We ran LDA on V3In (space group P63/mmc, #194) and found that its softest optical mode frequency at q = 0 (negative if unstable) is -109.4 cm^-1.

When ScAgZn6 (space group Amm2, #38) is calculated with PET-OMat-S (machine-learned potential), the ΔE_f is -0.1 eV/atom.

When Ca2HfTiO6 (space group I4/m, #87) (external pressure of 1.5 GPa) is calculated with PBEsol (remark: doubtful), the harmonic mean of the directional hole effective masses is 0.706 m_e.

We ran r2SCAN+SOC on Ru3In2B2 (space group Cmmm) and found that its mean density of states in a window of roughly ±0.2 eV centred on E_F is 0.532 states/eV per atom.

We ran r2SCAN on Ir4CuZnGa2 (space group P4/mmm, #123) and found that its average volume per atom is 14 Å^3/atom.

We ran MACE-MPA-0 (machine-learned potential) on Ti5Ga6 (space group Cmmm, #65) and found that its ΔE_f is -0.4 eV/atom.

When La2RuGa10 (space group I4/mmm, #139) is calculated with r2SCAN, the average volume per atom is 19 Å^3/atom.

We ran HSE06 on MnPt4CoNi3 (space group Imm2, #44) (+2% biaxial strain parallel to (001)) and found that its calculated E_g is 0.0 eV.

When Mg3WPd12 (space group P4/mmm) (at 12 GPa) is calculated with HSE06, the calculated E_g is 0.0 eV.

We ran PET-MAD-S 1.6 (machine-learned potential) on SrMoW5S8 (space group P1, #1) (external pressure of 10 GPa) and found that its average volume per atom is 17 Å^3/atom.

When wolframite InTaO4 (space group P2/c) is calculated with HSE06, the threshold energy for strong absorption (10 per micrometer) is 5.691 eV, the optical reflectivity at a wavelength of 589 nm is 12.20 %, the index of refraction n for 589 nm light is 2.074, the k at 589 nm is 0.000, the index of refraction n for 193 nm light is 3.135 and the k at 193 nm is 0.752.

When KBa2BiO5 (space group Immm, #71) (-0.5% biaxial strain parallel to (010)) is calculated with LAK (remark: doubtful), the harmonic mean of the directional hole effective masses is 1.908 m_e.

When In2Ga2Te3S (space group Cmmm) is calculated with HSE06 (remark: doubtful: it includes the strain energy of another functional's geometry), the energy relative to the Fmm2 ordering is 1.099 meV atom⁻¹.

When K6Fe2O5 (space group Cm, #8) (+1.6% strain along [001], no Poisson relaxation) is calculated with SevenNet-l3i5 (machine-learned potential), the energy relative to the unstrained structure is 0.675 meV atom⁻¹ and the applied uniaxial stress (σ > 0 for tension) is 0.628 GPa.

When NbVPd10 (space group C2/m, #12) is calculated with PET-OMat-S (machine-learned potential), the ΔE_f is -0.3 eV/atom.

We ran MACE-MPA-0 (machine-learned potential) on MnFe2 (space group Cmcm, #63) and found that its softest optical mode frequency at q = 0 (negative if unstable) is 113.7 cm^-1.

We ran GLLB-SC on GeH3BCl5NSi (space group P21/m) (at 2 GPa) and found that its calculated smallest valence-to-conduction band gap at the same k-point is 7.876 eV.

We ran r2SCAN+D3(BJ) on C6H14Cl4CoP2 (space group P21/c, #14) and found that its mean first-shell distance ⟨R⟩ for the P site is 1.394 Å.

We ran rVV10 on C4H6 (space group C2/m, #12) (remark: doubtful) and found that its harmonic mean of the directional hole effective masses is 1.289 m_e.

When Ca6Mg2CN (space group P4/mmm, #123) is calculated with HSE06, the calculated E_g is 0.0 eV.

We ran MACE-MPA-0 (machine-learned potential) on Ti3VS6 (space group R-3) and found that its ΔE_f is -1.3 eV/atom.

We ran HSE06 on TiCoPtZn (space group F-43m) (on the lattice of TiCoNiZn) and found that its magnetic moment per atom is 0.2 μB per atom.

When HfGeN2O (space group Cc, #9) (under biaxial strain of -1.5% in the (001) plane, other dimensions fixed) is calculated with evGW0@PBEsol, the calculated E_g is 5.1 eV.

When FePS4 (space group C2/m, #12) (lattice fixed to that of FePSe4) is calculated with rev-vdW-DF2, the magnetic moment per atom is 0.2 μB per atom.